r²SCAN+rVV10 gives BiK2RbCl6 (space group R3) a 4p orbital population per Rb atom (occupied states) of 6.0, a rubidium 4p band centre (filled states only, valence band top at zero) of -8.70 eV, a 3p orbital population per K atom (occupied states) of 6.0, a potassium 3p band centre (filled states only, valence band top at zero) of -11.45 eV, a 6s orbital population per Bi atom (occupied states) of 2.0 and a bismuth 6s band centre (filled states only, valence band top at zero) of -8.54 eV. r2SCAN meta-GGA gives CuIr2Ti3 (space group Cmmm) a 3d orbital population per Ti atom (occupied states) of 2.9, a DOS-weighted average of E − E_F over occupied Ti 3d states of -2.78 eV, a 5d orbital population per Ir atom (occupied states) of 7.9, a DOS-weighted average of E − E_F over occupied Ir 5d states of -4.04 eV, a 3d orbital population per Cu atom (occupied states) of 9.7 and a DOS-weighted average of E − E_F over occupied Cu 3d states of -3.64 eV. r2SCAN meta-GGA gives In4IrMg (space group I4/mcm) a 5d orbital population per Ir atom (occupied states) of 8.3, a DOS-weighted average of E − E_F over occupied Ir 5d states of -2.56 eV, a 5s orbital population per In atom (occupied states) of 1.2, a DOS-weighted average of E − E_F over occupied In 5s states of -5.47 eV, a 5p orbital population per In atom (occupied states) of 2.1 and a DOS-weighted average of E − E_F over occupied In 5p states of -3.30 eV. r2SCAN meta-GGA predicts that Fe3V4Sc2C3 (space group C2/c) has a 2p orbital population per C atom (occupied states) of 3.3 and a DOS-weighted average of E − E_F over occupied C 2p states of -3.88 eV. r²SCAN+rVV10 predicts that V2RuTe6 (space group C2/c) has a 5p orbital population per Te atom (occupied states) of 4.2 and a DOS-weighted average of E − E_F over occupied Te 5p states of -3.11 eV. r2SCAN meta-GGA gives AlPd2Zr2Sb (space group I-42d) a 4d orbital population per Zr atom (occupied states) of 3.0, a zirconium 4d band centre (filled states only, valence band top at zero) of -1.99 eV, a 4d orbital population per Pd atom (occupied states) of 9.1, a palladium 4d band centre (filled states only, valence band top at zero) of -3.89 eV, a 3p orbital population per Al atom (occupied states) of 2.5 and an aluminum 3p band centre (filled states only, valence band top at zero) of -1.70 eV. r2SCAN meta-GGA predicts that K2SnN6H12 (space group R-3) has a 3p orbital population per K atom (occupied states) of 6.0, a potassium 3p band centre (filled states only, valence band top at zero) of -12.27 eV, a 5s orbital population per Sn atom (occupied states) of 0.9, a tin 5s band centre (filled states only, valence band top at zero) of -7.07 eV, a 5p orbital population per Sn atom (occupied states) of 1.2 and a tin 5p band centre (filled states only, valence band top at zero) of -3.29 eV. r2SCAN meta-GGA predicts that In8Ga2Bi (space group C2/m) has a 4p orbital population per Ga atom (occupied states) of 1.9, a DOS-weighted average of E − E_F over occupied Ga 4p states of -3.66 eV, a 6s orbital population per Bi atom (occupied states) of 1.8, a DOS-weighted average of E − E_F over occupied Bi 6s states of -10.64 eV, a 6p orbital population per Bi atom (occupied states) of 2.9 and a DOS-weighted average of E − E_F over occupied Bi 6p states of -2.56 eV. r²SCAN+U predicts that RbCuAlP2O8 (space group P21/c) has a 3p orbital population per P atom (occupied states) of 1.1, a phosphorus 3p band centre (filled states only, valence band top at zero) of -5.31 eV, a 2p orbital population per O atom (occupied states) of 5.1 and an oxygen 2p band centre (filled states only, valence band top at zero) of -2.97 eV. r2SCAN meta-GGA gives Ta2Ti3B6 (space group Cmmm) a 3d orbital population per Ti atom (occupied states) of 2.8, a DOS-weighted average of E − E_F over occupied Ti 3d states of -2.24 eV, a 5d orbital population per Ta atom (occupied states) of 3.9, a DOS-weighted average of E − E_F over occupied Ta 5d states of -2.89 eV, a 2p orbital population per B atom (occupied states) of 2.6 and a DOS-weighted average of E − E_F over occupied B 2p states of -4.31 eV. r²SCAN+rVV10 gives C16H12F3NO4S (space group P-1) a 2p orbital population per N atom (occupied states) of 3.6, a nitrogen 2p band centre (filled states only, valence band top at zero) of -5.70 eV, a 3p orbital population per S atom (occupied states) of 1.6, a sulfur 3p band centre (filled states only, valence band top at zero) of -7.42 eV, a 2p orbital population per F atom (occupied states) of 5.3 and a fluorine 2p band centre (filled states only, valence band top at zero) of -6.08 eV. r²SCAN+rVV10 predicts that CdK2Cs2Sb2 (space group R-3m) has a 5s orbital population per Sb atom (occupied states) of 1.8, an antimony 5s band centre (filled states only, valence band top at zero) of -7.81 eV, a 5p orbital population per Sb atom (occupied states) of 4.6 and an antimony 5p band centre (filled states only, valence band top at zero) of -0.76 eV.